Relaxed structures from a DFT study of V on Si's site at the Si core of the Frank partial of vacancy type in SiC (P63mc)

They can include metastable forms and reference structures, such as a clean host or a free molecule. Learned potentials proposed many of the starting structures, and made any amorphous part.

The defect in the dipole's cell (C360Si359V, net moment 1 μB), relaxed in r2SCAN:
720
Lattice="15.9459 -19.0004 0.0069 16.0182 19.0004 0.1043 0 0 12.3107" pbc="T T T"
C 15.936 -9.073 0.032
Si 19.473 -8.436 0.049
C 21.252 -8.998 0.052
C 14.197 -6.486 0.051
C 19.481 -6.548 0.071
Si 15.983 -5.93 0.069
Si 21.236 -5.868 0.074
C 16.032 -4.059 0.105
C 21.252 -4.002 0.093
C 10.711 -3.705 0.068
Si 17.795 -3.438 0.11
Si 12.55 -3.335 0.104
C 17.874 -1.565 0.15
C 8.989 2.863 0.12
Si 21.246 3.996 0.147
C 10.688 5.602 0.117
Si 7.117 5.744 0.067
C 16.01 5.929 0.123
C 21.274 5.855 0.106
Si 12.457 6.372 0.12
Si 17.77 6.572 0.115
C 7.126 7.652 0.065
C 12.468 8.25 0.097
C 17.769 8.463 0.091
Si 10.659 8.678 0.087
Si 15.992 9.076 0.091
C 10.663 10.559 0.065
C 12.693 -1.51 0.187
Si 10.982 -0.87 0.236
Si 16.134 -0.935 0.161
Si 21.35 -0.916 0.15
C 16.127 0.93 0.193
Si 14.391 1.55 0.208
Si 19.531 1.552 0.224
C 14.295 3.409 0.163
C 19.491 3.423 0.156
Si 10.734 3.744 0.155
Si 16.032 4.056 0.153
C 11.045 0.918 0.295
C 21.263 0.914 0.308
Si 9.224 1.023 0.399
Si 6.356 0.232 1.224
C 4.494 -0.356 1.346
C 25.263 0.457 1.331
C 8 -3.314 1.406
C 2.63 -2.902 1.445
Si 4.458 -2.305 1.418
Si 0.795 0.322 1.429
C 16.782 -16.754 1.47
C 18.617 -14.201 1.52
C 13.231 -14.036 1.501
Si 15.03 -13.488 1.513
Si 20.405 -13.519 1.548
C 15.041 -11.569 1.543
C 9.728 -11.087 1.521
Si 13.286 -10.819 1.537
C 7.945 -8.381 1.501
Si 11.514 -8.143 1.539
C 6.166 -5.671 1.476
Si 7.971 -5.22 1.462
Si 24.227 -1.107 1.531
C 30.909 -0.31 1.545
Si 27.192 0.532 1.467
C 6.349 2.285 1.48
Si 2.663 2.877 1.469
C 20.401 -11.589 1.574
Si 18.607 -10.997 1.562
C 18.598 -9.097 1.581
C 13.266 -8.927 1.556
C 23.925 -8.75 1.6
Si 16.83 -8.457 1.577
Si 22.118 -8.308 1.596
C 16.845 -6.568 1.604
C 22.119 -6.439 1.609
C 11.521 -6.261 1.557
Si 18.61 -5.938 1.614
Si 13.341 -5.83 1.592
Si 23.867 -5.714 1.599
C 18.647 -4.065 1.642
C 13.4 -3.981 1.639
C 23.845 -3.893 1.595
Si 15.184 -3.418 1.65
Si 20.396 -3.406 1.642
Si 9.818 -3.009 1.61
Si 25.5 -2.978 1.59
C 29.122 -2.954 1.576
C 27.363 2.525 1.561
Si 29.186 3.026 1.574
Si 8.038 3.306 1.633
Si 23.876 3.809 1.575
C 8.028 5.216 1.619
C 23.93 5.654 1.589
Si 25.751 6.018 1.607
Si 9.776 6.094 1.647
Si 20.413 6.512 1.643
C 9.797 7.978 1.629
Si 7.982 8.371 1.606
C 15.123 8.421 1.635
C 20.417 8.394 1.621
Si 23.993 8.731 1.609
Si 13.329 8.938 1.632
Si 18.655 9.078 1.625
C 13.32 10.837 1.609
C 18.642 10.977 1.607
Si 11.511 11.295 1.602
Si 22.202 11.42 1.602
Si 16.859 11.632 1.604
C 11.498 13.21 1.589
C 16.843 13.553 1.584
Si 13.224 14.077 1.585
Si 18.64 14.174 1.577
Si 14.979 16.749 1.558
C 15.279 -1.553 1.698
C 20.488 -1.545 1.684
Si 13.552 -0.915 1.724
Si 18.73 -0.938 1.694
Si 16.957 1.562 1.733
C 11.68 3.32 1.706
C 16.895 3.438 1.696
C 22.092 3.361 1.687
Si 13.41 3.988 1.697
Si 18.64 4.057 1.691
C 13.372 5.839 1.663
C 18.64 5.933 1.658
Si 15.125 6.535 1.658
C 9.952 -1.179 1.804
C 13.57 0.926 1.757
C 18.693 0.927 1.753
Si 11.83 1.506 1.808
Si 22.167 1.515 1.875
C 8.766 -0.068 2.046
C 7.283 -0.557 2.611
Si 24.483 1.276 2.822
Si 7.182 -2.508 2.901
Si 3.568 0.305 2.919
C 14.04 -16.692 3.005
Si 15.872 -16.098 3.014
C 15.912 -14.173 3.048
Si 12.38 -13.295 3.045
Si 8.848 -7.844 3.04
C 8.834 -5.945 3.019
Si 5.314 -4.945 3.008
C 5.347 -3.001 2.968
C 1.723 -0.325 2.957
C 28.065 -0.271 3.041
C 3.586 2.237 3
Si 5.403 2.908 3.027
Si 17.711 -13.557 3.063
C 17.716 -11.637 3.094
C 12.382 -11.381 3.071
Si 15.942 -10.969 3.088
Si 21.264 -10.887 3.122
Si 10.637 -10.562 3.062
C 15.935 -9.074 3.109
C 21.252 -8.998 3.129
C 10.601 -8.672 3.072
Si 14.179 -8.364 3.102
Si 19.473 -8.436 3.126
Si 24.799 -8.044 3.14
C 14.197 -6.487 3.128
C 19.482 -6.548 3.149
C 24.801 -6.173 3.137
Si 15.983 -5.93 3.146
Si 10.662 -5.568 3.095
Si 26.523 -5.272 3.134
C 10.711 -3.705 3.145
Si 22.992 -3.319 3.134
C 26.495 -3.34 3.127
Si 28.163 -2.342 3.1
C 23.157 -1.422 3.105
Si 29.967 0.355 3.073
C 24.696 3.094 3.089
Si 26.543 3.327 3.112
C 5.382 4.87 3.08
C 26.599 5.251 3.138
Si 7.117 5.744 3.144
Si 23.072 6.335 3.139
C 7.126 7.652 3.142
C 23.075 8.21 3.146
C 10.663 10.559 3.143
C 21.304 10.85 3.143
C 15.976 10.978 3.147
Si 14.176 11.547 3.144
Si 19.539 11.588 3.141
C 14.151 13.486 3.126
C 19.53 13.508 3.12
Si 15.931 14.184 3.12
C 15.908 16.114 3.1
Si 17.731 16.75 3.086
Si 21.237 -5.868 3.152
C 16.032 -4.059 3.183
C 21.254 -4.001 3.171
Si 17.795 -3.438 3.188
Si 12.55 -3.335 3.182
C 17.873 -1.565 3.228
Si 16.133 -0.935 3.239
Si 21.36 -0.914 3.226
C 8.989 2.863 3.198
C 14.294 3.409 3.241
C 19.492 3.422 3.233
Si 10.734 3.744 3.232
Si 21.247 3.993 3.222
Si 16.032 4.056 3.231
C 10.688 5.602 3.194
C 16.01 5.929 3.201
C 21.274 5.854 3.183
Si 12.457 6.372 3.197
Si 17.769 6.572 3.193
C 12.468 8.25 3.175
C 17.768 8.463 3.168
Si 10.66 8.678 3.165
Si 21.32 8.96 3.156
Si 15.992 9.076 3.169
C 12.693 -1.51 3.265
Si 10.982 -0.87 3.314
C 16.125 0.93 3.272
Si 14.39 1.55 3.286
Si 19.54 1.552 3.299
C 11.045 0.918 3.373
C 21.279 0.917 3.378
Si 9.224 1.023 3.477
Si 6.356 0.232 4.302
C 4.495 -0.356 4.423
C 25.258 0.46 4.413
C 16.781 -16.754 4.548
Si 7.971 -5.22 4.54
C 8 -3.314 4.484
C 2.63 -2.902 4.523
Si 4.458 -2.305 4.496
Si 0.79 0.323 4.504
Si 2.663 2.877 4.547
C 18.616 -14.201 4.598
C 13.231 -14.037 4.579
Si 15.03 -13.488 4.591
Si 20.405 -13.52 4.626
C 15.04 -11.569 4.621
C 9.729 -11.094 4.596
Si 18.607 -10.997 4.64
Si 13.285 -10.821 4.614
C 13.266 -8.928 4.633
C 7.945 -8.382 4.579
Si 11.515 -8.143 4.617
C 11.521 -6.261 4.635
C 6.166 -5.671 4.554
C 29.112 -2.937 4.646
Si 24.229 -1.106 4.612
C 30.893 -0.308 4.618
Si 27.185 0.534 4.556
C 6.348 2.285 4.558
C 27.363 2.522 4.642
Si 14.974 16.752 4.634
C 20.4 -11.59 4.652
C 18.598 -9.097 4.659
C 23.925 -8.751 4.678
Si 16.83 -8.457 4.655
Si 22.118 -8.308 4.673
C 16.845 -6.568 4.682
C 22.119 -6.439 4.687
Si 18.611 -5.938 4.691
Si 13.341 -5.83 4.67
Si 23.867 -5.714 4.677
C 18.648 -4.064 4.72
C 13.399 -3.981 4.716
C 23.846 -3.893 4.673
Si 15.184 -3.418 4.727
Si 20.397 -3.405 4.718
Si 9.818 -3.009 4.688
Si 25.499 -2.979 4.669
Si 29.186 3.026 4.654
Si 8.038 3.306 4.71
Si 23.875 3.804 4.651
C 8.028 5.216 4.696
C 23.931 5.651 4.664
C 13.372 5.839 4.741
C 18.64 5.932 4.735
Si 25.753 6.008 4.68
Si 9.776 6.094 4.725
Si 15.125 6.535 4.736
Si 20.413 6.512 4.719
C 9.797 7.978 4.706
Si 7.982 8.371 4.683
C 15.123 8.42 4.712
C 20.417 8.394 4.698
Si 23.994 8.729 4.686
Si 13.329 8.937 4.709
Si 18.655 9.078 4.703
C 13.32 10.836 4.686
C 18.642 10.977 4.684
Si 11.511 11.294 4.679
Si 22.203 11.419 4.68
Si 16.859 11.631 4.682
C 11.497 13.21 4.666
C 16.844 13.553 4.661
Si 13.22 14.082 4.659
Si 18.64 14.174 4.654
C 15.279 -1.553 4.776
C 20.492 -1.544 4.759
Si 13.552 -0.915 4.802
Si 18.732 -0.937 4.77
C 13.57 0.926 4.835
C 18.697 0.927 4.827
Si 16.959 1.562 4.809
C 11.68 3.32 4.784
C 16.895 3.438 4.773
C 22.09 3.362 4.765
Si 13.411 3.988 4.775
Si 18.64 4.057 4.767
C 9.952 -1.179 4.882
Si 11.83 1.506 4.886
Si 22.166 1.517 4.955
C 8.766 -0.068 5.124
C 7.283 -0.557 5.689
Si 24.475 1.277 5.896
C 5.347 -3.001 6.045
Si 7.182 -2.508 5.978
C 1.72 -0.326 6.032
Si 3.567 0.305 5.995
C 14.038 -16.693 6.085
Si 15.871 -16.099 6.093
C 15.911 -14.173 6.126
Si 17.711 -13.557 6.141
Si 12.38 -13.296 6.123
C 12.382 -11.381 6.149
Si 10.636 -10.563 6.138
C 10.601 -8.672 6.148
Si 8.848 -7.844 6.118
C 8.834 -5.945 6.096
Si 5.314 -4.945 6.085
C 28.059 -0.271 6.124
C 3.585 2.237 6.078
Si 5.403 2.907 6.105
C 17.716 -11.638 6.171
Si 15.941 -10.97 6.165
Si 21.264 -10.887 6.199
C 15.935 -9.074 6.187
C 21.252 -8.999 6.207
Si 14.179 -8.365 6.179
Si 19.473 -8.436 6.204
Si 24.799 -8.045 6.218
C 14.197 -6.487 6.206
C 19.482 -6.548 6.227
C 24.801 -6.174 6.214
Si 15.983 -5.93 6.224
Si 21.236 -5.868 6.229
Si 10.662 -5.568 6.173
Si 26.523 -5.273 6.212
C 21.254 -4.001 6.249
C 10.711 -3.705 6.223
Si 22.992 -3.32 6.211
C 26.494 -3.342 6.206
Si 28.161 -2.341 6.182
C 23.155 -1.423 6.183
Si 29.962 0.354 6.156
C 24.694 3.095 6.167
Si 26.54 3.327 6.191
C 5.382 4.87 6.158
C 26.598 5.251 6.215
Si 7.117 5.744 6.222
Si 23.072 6.336 6.214
C 7.126 7.652 6.22
C 23.075 8.21 6.222
C 17.769 8.463 6.246
Si 10.66 8.678 6.242
Si 21.32 8.96 6.233
Si 15.992 9.076 6.246
C 10.664 10.559 6.221
C 21.304 10.85 6.221
C 15.976 10.978 6.225
Si 14.176 11.547 6.22
Si 19.539 11.588 6.219
C 14.15 13.486 6.199
C 19.53 13.508 6.197
Si 15.931 14.184 6.196
C 15.906 16.114 6.174
Si 17.729 16.75 6.162
C 16.032 -4.059 6.26
Si 17.795 -3.438 6.265
Si 12.55 -3.335 6.259
C 17.874 -1.565 6.304
C 12.693 -1.51 6.343
Si 16.134 -0.935 6.316
Si 21.359 -0.914 6.303
C 16.128 0.93 6.349
C 8.989 2.863 6.276
C 14.295 3.409 6.319
C 19.491 3.423 6.309
Si 10.734 3.743 6.31
Si 21.244 3.997 6.297
Si 16.033 4.056 6.309
C 10.688 5.602 6.272
C 16.011 5.929 6.279
C 21.273 5.856 6.259
Si 12.457 6.372 6.275
Si 17.77 6.571 6.27
C 12.468 8.25 6.253
Si 10.982 -0.87 6.392
Si 14.391 1.55 6.364
Si 19.539 1.552 6.375
C 11.045 0.918 6.45
C 21.275 0.917 6.454
Si 9.224 1.023 6.554
Si 6.355 0.232 7.379
C 4.493 -0.357 7.5
C 25.25 0.458 7.486
C 16.78 -16.754 7.626
C 6.166 -5.671 7.632
Si 7.971 -5.22 7.617
C 8 -3.314 7.562
C 2.629 -2.902 7.599
Si 4.458 -2.305 7.573
Si 0.791 0.322 7.581
Si 27.175 0.534 7.645
C 6.348 2.285 7.635
Si 2.662 2.877 7.625
C 18.616 -14.201 7.676
C 13.229 -14.037 7.658
Si 15.029 -13.489 7.67
Si 20.405 -13.52 7.703
C 15.04 -11.57 7.698
C 20.4 -11.59 7.729
C 9.728 -11.089 7.672
Si 18.607 -10.998 7.717
Si 13.285 -10.82 7.692
C 18.598 -9.098 7.736
C 13.266 -8.928 7.71
Si 16.83 -8.457 7.732
C 7.945 -8.381 7.656
Si 11.514 -8.143 7.694
C 11.521 -6.262 7.712
Si 13.341 -5.83 7.747
C 23.846 -3.897 7.749
Si 25.498 -2.98 7.748
C 29.117 -2.953 7.718
Si 24.225 -1.109 7.69
C 30.899 -0.31 7.693
C 27.359 2.522 7.724
Si 29.183 3.025 7.735
Si 23.871 3.811 7.724
C 23.929 5.656 7.74
C 11.497 13.209 7.744
C 16.843 13.553 7.738
Si 13.222 14.078 7.734
Si 18.64 14.174 7.731
Si 14.975 16.749 7.71
C 23.925 -8.751 7.756
Si 22.118 -8.309 7.751
C 16.845 -6.568 7.759
C 22.118 -6.44 7.765
Si 18.611 -5.938 7.769
Si 23.867 -5.717 7.754
C 18.647 -4.065 7.797
C 13.399 -3.982 7.794
Si 15.184 -3.418 7.805
Si 20.397 -3.406 7.796
Si 9.818 -3.009 7.765
C 20.49 -1.544 7.836
Si 18.731 -0.937 7.847
Si 8.038 3.306 7.788
C 22.085 3.37 7.839
Si 18.641 4.056 7.845
C 8.028 5.216 7.774
C 13.372 5.839 7.819
C 18.641 5.932 7.813
Si 25.75 6.015 7.755
Si 9.776 6.094 7.803
Si 15.125 6.535 7.814
Si 20.414 6.512 7.797
C 9.797 7.978 7.784
Si 7.982 8.371 7.761
C 15.124 8.42 7.79
C 20.417 8.394 7.776
Si 23.993 8.73 7.763
Si 13.329 8.938 7.787
Si 18.655 9.078 7.78
C 13.32 10.837 7.763
C 18.642 10.977 7.762
Si 11.511 11.294 7.757
Si 22.202 11.42 7.757
Si 16.859 11.632 7.759
C 15.279 -1.554 7.853
Si 13.552 -0.915 7.879
C 13.57 0.926 7.912
C 18.701 0.928 7.907
Si 16.961 1.562 7.888
C 11.68 3.32 7.861
C 16.896 3.438 7.851
Si 13.411 3.988 7.852
C 9.951 -1.179 7.96
Si 11.83 1.506 7.964
Si 22.159 1.524 8.024
C 8.766 -0.068 8.202
C 7.283 -0.557 8.767
Si 24.444 1.294 8.939
C 5.347 -3.001 9.123
Si 7.181 -2.508 9.056
C 1.721 -0.326 9.109
Si 3.567 0.305 9.073
C 14.033 -16.696 9.164
Si 15.869 -16.1 9.171
C 15.911 -14.173 9.204
Si 17.711 -13.557 9.218
Si 12.379 -13.292 9.201
C 17.716 -11.638 9.249
C 12.383 -11.378 9.227
Si 15.942 -10.969 9.243
Si 10.636 -10.563 9.215
C 10.6 -8.672 9.226
Si 8.847 -7.844 9.195
C 8.834 -5.945 9.174
Si 5.313 -4.945 9.163
C 28.091 -0.331 9.184
Si 29.962 0.347 9.235
C 3.585 2.237 9.155
Si 5.403 2.907 9.182
C 24.69 3.105 9.237
C 5.382 4.87 9.235
Si 17.729 16.749 9.24
Si 21.264 -10.887 9.277
C 15.936 -9.073 9.264
C 21.252 -8.998 9.285
Si 14.179 -8.364 9.256
Si 19.473 -8.437 9.282
Si 24.799 -8.045 9.296
C 14.197 -6.486 9.283
C 19.481 -6.549 9.304
C 24.8 -6.173 9.293
Si 15.983 -5.93 9.301
Si 21.235 -5.87 9.307
Si 10.662 -5.569 9.251
Si 26.522 -5.273 9.29
C 16.032 -4.059 9.338
C 21.252 -4.004 9.326
C 10.711 -3.705 9.301
Si 17.795 -3.438 9.342
Si 12.55 -3.335 9.337
Si 22.989 -3.327 9.285
C 26.494 -3.344 9.283
Si 28.169 -2.355 9.253
C 23.143 -1.439 9.253
Si 26.534 3.349 9.267
C 26.594 5.268 9.287
C 10.689 5.602 9.35
Si 7.117 5.744 9.3
C 21.275 5.856 9.339
Si 23.073 6.337 9.293
Si 17.77 6.572 9.348
C 7.126 7.652 9.298
C 23.076 8.211 9.301
C 12.468 8.25 9.33
C 17.769 8.463 9.324
Si 10.66 8.678 9.32
Si 21.321 8.96 9.311
Si 15.992 9.076 9.324
C 10.663 10.559 9.298
C 21.304 10.85 9.299
C 15.976 10.979 9.302
Si 14.176 11.547 9.298
Si 19.538 11.588 9.297
C 14.15 13.487 9.278
C 19.529 13.508 9.275
Si 15.931 14.184 9.273
C 15.907 16.113 9.252
C 17.874 -1.565 9.382
C 12.693 -1.51 9.42
Si 16.134 -0.935 9.394
Si 21.357 -0.916 9.38
C 16.127 0.93 9.426
Si 14.391 1.55 9.441
C 8.989 2.863 9.353
C 14.295 3.409 9.396
C 19.493 3.423 9.389
Si 10.734 3.743 9.388
Si 21.246 3.997 9.376
Si 16.032 4.056 9.386
C 16.011 5.929 9.357
Si 12.458 6.372 9.353
Si 10.982 -0.87 9.469
C 11.045 0.918 9.528
C 21.289 0.918 9.539
Si 19.544 1.553 9.456
Si 9.224 1.023 9.632
Si 6.355 0.232 10.457
C 25.123 0.478 10.526
C 8 -3.314 10.639
C 4.493 -0.356 10.578
C 16.781 -16.755 10.703
C 13.234 -14.028 10.736
Si 15.031 -13.485 10.747
C 7.945 -8.381 10.734
C 6.166 -5.671 10.709
Si 7.971 -5.22 10.695
C 2.629 -2.902 10.677
Si 4.458 -2.305 10.651
Si 0.792 0.321 10.658
V 27.129 0.536 10.734
C 6.348 2.285 10.713
Si 2.662 2.877 10.703
C 18.616 -14.201 10.753
Si 20.405 -13.52 10.781
C 15.042 -11.566 10.776
C 20.4 -11.59 10.807
C 9.729 -11.088 10.752
Si 18.607 -10.998 10.795
Si 13.286 -10.818 10.77
C 18.598 -9.098 10.814
C 13.266 -8.926 10.788
C 23.925 -8.75 10.834
Si 16.83 -8.457 10.81
Si 22.119 -8.308 10.829
Si 11.514 -8.143 10.772
C 16.845 -6.568 10.837
C 22.119 -6.438 10.843
C 11.521 -6.261 10.79
Si 18.61 -5.938 10.846
Si 13.341 -5.83 10.825
Si 23.868 -5.712 10.833
C 23.847 -3.889 10.829
Si 9.818 -3.009 10.843
Si 25.503 -2.972 10.825
C 29.118 -2.948 10.802
Si 24.192 -1.112 10.763
C 30.903 -0.314 10.771
C 27.341 2.613 10.81
Si 29.177 3.03 10.81
Si 23.876 3.808 10.805
C 23.93 5.654 10.82
Si 25.751 6.016 10.837
Si 7.982 8.371 10.839
Si 23.993 8.731 10.841
C 13.32 10.837 10.841
C 18.642 10.977 10.84
Si 11.511 11.294 10.835
Si 22.202 11.42 10.835
Si 16.859 11.632 10.837
C 11.498 13.209 10.822
C 16.843 13.553 10.816
Si 13.222 14.079 10.815
Si 18.64 14.174 10.809
Si 14.977 16.748 10.788
C 18.647 -4.065 10.875
C 13.4 -3.981 10.871
Si 15.184 -3.418 10.883
Si 20.396 -3.407 10.873
C 15.279 -1.553 10.931
C 20.489 -1.545 10.913
Si 18.73 -0.938 10.925
Si 8.038 3.306 10.866
C 11.68 3.32 10.939
C 16.896 3.438 10.929
C 22.09 3.366 10.922
Si 13.411 3.988 10.93
Si 18.641 4.057 10.923
C 8.028 5.216 10.852
C 13.372 5.839 10.896
C 18.641 5.932 10.891
Si 9.776 6.094 10.88
Si 15.125 6.535 10.891
Si 20.414 6.512 10.876
C 9.797 7.978 10.862
C 15.124 8.421 10.868
C 20.417 8.394 10.854
Si 13.329 8.938 10.865
Si 18.655 9.078 10.858
C 9.952 -1.179 11.037
Si 13.552 -0.915 10.957
C 13.57 0.926 10.99
C 18.697 0.928 10.982
Si 11.83 1.506 11.041
Si 16.959 1.562 10.964
Si 22.149 1.527 11.13
C 8.766 -0.068 11.279
C 7.283 -0.557 11.844
Si 7.181 -2.508 12.133
Si 24.459 1.293 12.081
C 14.037 -16.696 12.237
Si 15.87 -16.099 12.247
Si 5.313 -4.945 12.241
C 5.347 -3.001 12.201
C 1.722 -0.326 12.188
Si 3.567 0.305 12.151
C 3.586 2.237 12.233
C 15.912 -14.173 12.281
Si 17.711 -13.557 12.296
Si 12.381 -13.288 12.279
C 17.716 -11.637 12.327
C 12.384 -11.376 12.304
Si 15.942 -10.968 12.321
Si 10.636 -10.562 12.295
C 10.6 -8.672 12.304
Si 14.179 -8.364 12.334
Si 8.847 -7.844 12.273
C 8.834 -5.945 12.252
Si 10.662 -5.568 12.328
Si 28.178 -2.353 12.345
C 23.144 -1.423 12.342
C 28.121 -0.333 12.305
Si 29.976 0.342 12.31
Si 5.403 2.907 12.26
C 24.698 3.106 12.324
C 5.382 4.87 12.313
C 15.907 16.113 12.331
Si 17.73 16.75 12.318
Si 21.264 -10.887 12.355
Si 24.799 -8.044 12.373
C 24.801 -6.172 12.371
Si 26.524 -5.271 12.367
Si 22.989 -3.32 12.368
C 26.498 -3.339 12.36
Si 26.539 3.361 12.351
C 26.596 5.275 12.381
Si 23.073 6.336 12.372
C 23.076 8.21 12.379
Si 21.321 8.96 12.389
C 21.304 10.85 12.377
C 15.976 10.979 12.38
Si 14.176 11.547 12.376
Si 19.539 11.588 12.374
C 14.151 13.486 12.357
C 19.529 13.508 12.353
Si 15.931 14.184 12.352
